Simulation summary

rev-vdW-DF2 predicts that HCOOH* → HCOO* + H* on Ru(0001) precovered with 4.9 C₂H₅/nm² (supercell area of 1.02 nm²) (remark: this method missed its lab check on clean surfaces' barriers; the layer has a lower arrangement that the search missed; the search may have missed a lower arrangement of the layer; any barrier to entering the layer is left out) has an E_TS − E(gas-phase reactant) of -0.40 eV.